First-principles data

| Formula | Space group | Method | Calculated band-gap energy [eV] |
|---|---|---|---|
| Na2LiCaCuMo3O12 | Ibca, No. 73 | hybrid DFT (HSE06) | 2.39 |
| Rb2CaSnO4 | I-4, No. 82 | hybrid DFT (HSE06) | 4.28 |
| RbNaTlGaF6 | F-43m, No. 216 | DD-r²SCANH with spin-orbit coupling | 8.36 |
| GaNbO4 (gallium orthoniobate) | P2/c, No. 13 | hybrid DFT (HSE06) | 4.75 |